Computed values

Li2TaO3 in Immm, (001) surface by r²SCAN+rVV10 → surface energy 1.2 J/m²
orthorhombic ZnPdCa in Pnma, orthorhombic, (100) facet by r²SCAN → surface energy 1.0 J/m²
monoclinic NbHf₂C₂ in C2/c, monoclinic, (131) facet by r²SCAN → surface energy 2.1 J/m²
orthorhombic RuMo₂B₂ in Pnnm, orthorhombic, (121) facet by r²SCAN → surface energy 3.1 J/m²
Co7Ge8WTe8 in P1, (001) surface by r²SCAN → surface energy 0.6 J/m²
(XeF2)(IF5) in I4/m, (100) surface by r²SCAN+rVV10 → surface energy 0.2 J/m²
Hg2ZnO3 in Cmc21, (101) surface by r²SCAN → surface energy 0.5 J/m²
tetragonal SnZnNa₂S₄ in I4̄, tetragonal, (100) facet by r²SCAN → surface energy 0.4 J/m²
ErPt5 in P6/mmm, (30-31) surface by r²SCAN → surface energy 1.6 J/m²
V2SiC in P63/mmc, (10-10) surface by r²SCAN → surface energy 2.0 J/m²
monoclinic AuSbTe in C2/c, monoclinic, (110) facet by r²SCAN+rVV10 → surface energy 0.4 J/m²
monoclinic Cr₂Hf₂C₃ in C2/m, monoclinic, (201) facet by r²SCAN+rVV10 → surface energy 2.4 J/m²